{"compound": "TiTaMo4", "space_group": "Cmmm", "system": "(100) facet, d_slab = 8.9 Å", "method": "GGA-PBEsol", "remark": "doubtful", "average DOS within approximately ±0.2 eV of the Fermi level [states/eV per atom]": 0.837}
{"compound": "Hf2Ni3Cu4", "space_group": "C2/m", "system": "(001) facet, d_slab = 12.0 Å", "method": "GGA-PBEsol", "average DOS within approximately ±0.2 eV of the Fermi level [states/eV per atom]": 0.521}
{"compound": "VPtS4", "space_group": "C2/m", "system": "sheet, 2 layers", "method": "r2SCAN+D3(BJ)", "average DOS within approximately ±0.2 eV of the Fermi level [states/eV per atom]": 0.223, "spin polarization around the Fermi energy [%]": 58.57, "largest single-site spin moment (m_max) [Bohr magnetons]": 1.134}
{"compound": "Ru4Ir4Co", "space_group": "I4/mmm", "system": "(110) facet, d_slab = 11.3 Å", "method": "GGA-PBEsol", "average DOS within approximately ±0.2 eV of the Fermi level [states/eV per atom]": 1.229}
{"compound": "SrNiGa3", "space_group": "I4mm", "method": "r²SCAN", "average DOS within approximately ±0.2 eV of the Fermi level [states/eV per atom]": 0.470}
{"compound": "Ti4VPd3", "space_group": "P4/mmm", "system": "(110) facet, d_slab = 6.1 Å", "method": "HSE", "average DOS within approximately ±0.2 eV of the Fermi level [states/eV per atom]": 0.728}
{"compound": "Ba5ZnIn2", "system": "film, in (010) orientation,, around 7 Å in thickness, indices relative to the ordered structure's axes, outermost Ba exchanged for Sr", "method": "r²SCAN", "average DOS within approximately ±0.2 eV of the Fermi level [states/eV per atom]": 0.722}
{"compound": "Ta3Mo8", "space_group": "C2/m", "system": "(001) facet, d_slab = 11.9 Å", "method": "GGA-PBEsol", "average DOS within approximately ±0.2 eV of the Fermi level [states/eV per atom]": 0.779}
{"compound": "Ca2AuGa", "space_group": "Fm-3m", "system": "(110) facet, d_slab = 7.6 Å", "method": "GGA-PBEsol", "remark": "doubtful", "average DOS within approximately ±0.2 eV of the Fermi level [states/eV per atom]": 0.782}
{"compound": "MgZrAg", "space_group": "P4/nmm", "system": "(101) facet, d_slab = 12.6 Å", "method": "GGA-PBEsol", "average DOS within approximately ±0.2 eV of the Fermi level [states/eV per atom]": 0.622}
{"compound": "Au5Ag6Ga", "system": "(001) film, about 12 Å thick ({110} on the underlying tetragonal axes), with Li for the outermost Ag", "method": "GGA-PBEsol", "remark": "doubtful", "average DOS within approximately ±0.2 eV of the Fermi level [states/eV per atom]": 0.342}
{"compound": "CaNi2In2", "space_group": "C2/m", "system": "(010) facet, d_slab = 11.9 Å", "method": "TM", "average DOS within approximately ±0.2 eV of the Fermi level [states/eV per atom]": 0.719}
{"compound": "Y3Rh2In", "space_group": "P4/mmm", "system": "(110) facet, d_slab = 7.2 Å", "method": "HSE", "remark": "doubtful", "average DOS within approximately ±0.2 eV of the Fermi level [states/eV per atom]": 0.457}
{"compound": "Ni5SnSe2", "space_group": "I4/mmm", "system": "atomically thin sheet, 1 layer thick", "method": "r2SCAN+rVV10", "average DOS within approximately ±0.2 eV of the Fermi level [states/eV per atom]": 0.589}
{"compound": "LaPdGeN", "space_group": "P4/nmm", "system": "(100) facet, d_slab = 5.9 Å", "method": "r2SCAN+SOC", "average DOS within approximately ±0.2 eV of the Fermi level [states/eV per atom]": 0.426}
{"compound": "YCuBC", "space_group": "P4/nmm", "system": "(100) facet, d_slab = 8.9 Å", "method": "HSE", "average DOS within approximately ±0.2 eV of the Fermi level [states/eV per atom]": 0.261}